Pd6Au5In (Immm), (001) surface, 18.7 Å film / HSE06 / computed band gap 0.00 eV
MgPd₃P (P2₁/m, No. 11) / r2SCAN+rVV10 / formation energy from the elements -0.57 eV per atom
Ca5AuZn4 (P4/mmm), Sr substituting for Ca (site 2 of 3), 10% Sr / vdW-DF-C09 / density of states within about 0.4 eV of the Fermi energy 0.678 states/eV per atom
InGa₄P₂As₃ (I4̄m2, No. 119) / PBEsol / conduction-band effective mass 0.04 m_0
Pt₃Au (R3̄m, No. 166), neutral carbon interstitial defect (Cᵢ), Pt-rich limit, 36-atom supercell / PBEsol (remark: doubtful: it relaxed to a cell whose proportions differ from the given one's by over 8%) / E_f 1.72 eV
Mg₂Zn₃Se₂Te₃ (R3m, No. 160), (112̄0) surface, 8.5 Å slab / r2SCAN / computed band gap 2.38 eV
LuO₂ (C2/m, No. 12), (010) surface, 5.3 Å slab / PBEsol / VBM depth below vacuum 3.89 eV
Zr₈CO₃ (C2/m, No. 12), neutral vacancy on the oxygen sublattice (V_O) (site 1 of 2), cell size N_atoms = 36 / HSE06 / density of states within about 0.4 eV of the Fermi energy 0.428 states/eV per atom
RbKCdSi (Amm2, No. 38) / PET-OMat-S (machine-learned potential) / V/N 36.1 Å3/atom
VSn₂S₆ (R3̄, No. 148), two-dimensional crystal, 1-layer-thick film / r2SCAN+D3(BJ) (remark: doubtful) / workfunction 6.29 eV
Mg8Ag2In (Imm2) / HSE06 / computed band gap 0.00 eV
LiSr2SiO4F (P21/m), Sn substituting for Si, 1 in 4 / PBEsol / substitution energy 6.05 eV
Sr₅Bi₂O₂ (P4/mmm, No. 123), sodium dopant on a strontium site (Na_Sr) (14-fold site), on 1 of 20 sublattice sites / HSE06 / computed widest band gap in the vicinity of the Fermi level 1.229 eV / computed electronic gap between occupied and empty levels 0.000 eV
W₂MoVO₈ (Cmm2, No. 35), (010) surface, 6.8 Å slab / PBEsol+DMFT / computed band gap 0.00 eV
Sc2Ni3Sn2 (Cm) / r2SCAN / density of states within about 0.4 eV of the Fermi energy 0.643 states/eV per atom
Fe₃RuGa₂ (P1, No. 1) / HSE06 (remark: doubtful: it includes the strain energy of another functional's geometry) / energy of mixing ΔE_mix (reference states: Fe₂Ga and Ru₂Ga, both in space group Cmcm) -61.31 meV per atom
ZrO₂I₂ (P1̄, No. 2) / HSE06+D3 / V/N 27.8 Å3/atom
Sn₂NiF₆, two-dimensional crystal / N12 / VBM depth below vacuum 6.76 eV
Na2ZnSiSe4 (I-4), (100) surface, 6.7 Å film / HISS / computed smallest valence-to-conduction band gap at the same k-point 3.716 eV
UCuGa (P63/mmc), (11-20) surface, 4.6 Å film / r2SCAN / surface energy σ 1.45 J/m²
MgHgO2 (C2/c) / PBEsol / minimum optical phonon frequency ω_min at the Γ point (imaginary modes negative) 44.52 cm-1
Ca₂LaCu₄Ga₂ (C2/m, No. 12), neutral vacancy on the copper sublattice (V_Cu) (10-fold site), 27-atom supercell, elemental reference states / PET-OMat-S (machine-learned potential) / E_f 0.57 eV
UCuSb2 (P4/nmm), (101) surface, 3.9 Å film / PBEsol / density of states within about 0.2 eV of the Fermi energy 2.106 states/eV per atom / spin polarization near E_F 84.22 % / maximum site-projected spin moment 2.341 μ_B
Sc₈Sn₂Se₃S₃ (C2/m, No. 12) / r2SCAN / mean separation ⟨d⟩ between selenium and its 6 closest neighbors 2.731 Å / mean separation ⟨d⟩ between sulfur and its 6 closest neighbors 2.714 Å
Ti₅MoCu₂ (I4/mmm, No. 139), (100) surface, 11.1 Å slab / HSE06 / workfunction 4.24 eV
Cs₄LiAg₃Ti₂Te₈ (C2, No. 5) / vdW-DF-C09 / computed band gap 1.16 eV
MgP₂ (P4₃2₁2, No. 96), lithium dopant on a magnesium site (Li_Mg), on 1 of 16 sublattice sites / r2SCAN / a 5.293 Å / unit cell dimension c 19.69 Å / average bond length at the dopant site (4 nearest neighbors) 2.557 Å / ΔV/V (per-atom volumes) -0.346 %
TiHg, (101) thin film, thickness t ≈ 14 Å / PBEsol (remark: doubtful) / a 2.980 Å / b-axis length 5.017 Å / average nearest-neighbour interatomic distance 2.850 Å / thickness between the outermost atoms 12.20 Å
Cr₂Ti₄TaNbN₈ (C2/m, No. 12) / r2SCAN / density of states within about 0.4 eV of the Fermi energy 0.471 states/eV per atom / spin polarization near E_F 13.12 % / maximum site-projected spin moment 2.524 μ_B / energy of mixing ΔE_mix (reference states: CrTi₂NbN₄ and CrTi₂TaN₄, both in space group P2/m) -0.768 meV per atom
ordered CdS₀.₅Se₀.₅ (Pmmn, No. 59), (001) surface, 7.8 Å slab / r2SCAN+rVV10 / computed smallest valence-to-conduction band gap at the same k-point 0.316 eV
ZrNi6Ge6 (P-31m), Ga substituting for Ge (site 2 of 3), 1 in 18 / optB88-vdW (remark: doubtful: it includes the strain energy of another functional's geometry) / substitution energy -0.43 eV
BeCu2SiS4 (I-42m), I substituting for S, 1 in 20 / CAM-B3LYP / computed widest band gap in the vicinity of the Fermi level 3.967 eV / computed electronic gap between occupied and empty levels 3.967 eV / total spin magnetic moment of the cell 1 μ_B / maximum site-projected spin moment 0.277 μ_B